RbCO<sub>2</sub>(0 1 0) surface [#55], film 5.6 angstroms in thickness
functional: DFT-HSE06
remark: doubtful: it includes the strain energy of another functional's geometry
E<sub>surf</sub>: 1.61 J m-2

cesium vanadium molybdenum oxide CsVMo<sub>2</sub>O<sub>8</sub> [#164], (10-10)-oriented surface, film 9.8 angstroms in thickness
functional: DFT-r2SCAN
E<sub>surf</sub>: 0.98 J m-2